## orthorhombic AlGa$_3$P$_2$Sb$_2$ (space group Amm2, orthorhombic)
DFT (PBE) results
K$_0$: 59 GPa

## trigonal CuO$_2$Zn (space group P3m1, trigonal)
MACE-MPA-0 (machine-learned potential) results
K$_0$: 128 GPa

## orthorhombic Fe$_4$Ni (space group Fmmm, orthorhombic)
PET-OMat-S (machine-learned potential) results
K$_0$: 151 GPa
lab value: Fe0.8Ni0.2 (alloy, ε (hcp), P63/mmc): bulk modulus 171.8 GPa (high-pressure phase, extrapolated to zero pressure, diamond-anvil XRD)

## monoclinic CO$_8$SiSn$_2$ (space group C2, monoclinic)
MACE-MPA-0+D3(BJ) (machine-learned potential) results
remark: doubtful: it relaxed to a cell whose proportions differ from the given one's by over 8%
K$_0$: 20 GPa

## hexagonal BO$_3$PSr$_3$ (space group P6$_3$/mmc, hexagonal)
DFT (PBEsol) results
K$_0$: 60 GPa

## BaLaTi2O6 (space group Fm-3m)
DFT-LDA results
K$_0$: 207 GPa

## SC16 gallium(III) arsenide
PET-OMAD-S (machine-learned potential) results
K$_0$: 60 GPa
lab value: GaAs (cubic, F-43m): bulk modulus 75 GPa

## Cu (space group Fm-3m)
r2SCAN meta-GGA results
K$_0$: 164 GPa
lab value: bulk modulus 140 GPa (fcc)

## cubic Mg$_7$Ta (space group Fm$\bar{3}$m, cubic)
MACE-MPA-0 (machine-learned potential) results
K$_0$: 51 GPa

## trigonal C$_2$Ge$_2$HfSi$_3$ (space group P3m1, trigonal)
PET-MAD-S 1.6 (machine-learned potential) results
K$_0$: 129 GPa

## tetragonal FeMnNi$_6$ (space group P4/mmm, tetragonal)
MACE-MPA-0 (machine-learned potential) results
K$_0$: 202 GPa

## trigonal S$_5$Se$_3$Sn$_4$ (space group P3m1, trigonal)
PET-OMat-S+D3(BJ) (machine-learned potential) results
K$_0$: 33 GPa